bare GaAs (110) substrate, Cl atom (bonded to Ga of the surface) of reacted SiCl4 (split into Cl3Si (on As) and Cl (on Ga)), adsorbate coverage of 0.74 per nm² / r2SCAN+rVV10 (remark: other products may be lower) / bond length between adsorbate Cl and surface Ga: 2.18 Å / height z (z = 0 at the top heavy atom of the adsorbate-free surface): 1.6 Å
gaseous chlorodimethylgallium (GaMe2Cl), Cl atom (bonded to Ga), molecule in isolation / r2SCAN+rVV10 / Cl-Ga bond distance: 2.17 Å
amorphous Al2O3 with a surface OH density of 7.2 nm⁻², Cl atom (bonded to Ga; accepting an H bond from O; one of 3 alike) of intact adsorbed GaCl3, adsorbate coverage of 0.90 per nm² / r2SCAN+rVV10 (remark: one small patch, and a learned potential made the glass; the surface is metastable, as it has a lower form; a bond of the surface opens) / Cl-Ga bond distance: 2.16 Å / H···A hydrogen-bond length (accepted from O): 2.38 Å / height z (z = 0 at the top heavy atom of the adsorbate-free surface): 1.9 Å
α-cristobalite SiO2(101) with 4.9 Q³ silanols/nm², Cl atom (bonded to Ga; accepting an H bond from O; one of 3 alike) of intact adsorbed GaCl3, adsorbate coverage of 0.61 per nm² / r2SCAN+rVV10 / Cl-Ga bond distance: 2.16 Å / H···A hydrogen-bond length (accepted from O): 2.26 Å / height z (z = 0 at the top heavy atom of the adsorbate-free surface): 2.2 Å
amorphous InGaZnO4 with 6.9 OH per nm², Cl atom (bonded to Ga; accepting an H bond from O; one of 2 alike) of intact adsorbed GaCl3, coverage 0.86 per nm² / r2SCAN+rVV10 (remark: one small patch, and a learned potential made the glass; the surface is metastable, as it has a lower form; at best metastable, as a reacted form is lower) / Cl-Ga bond distance: 2.17 Å / H···A hydrogen-bond length (accepted from O): 2.20 Å / height z (z = 0 at the top heavy atom of the adsorbate-free surface): 1.3 Å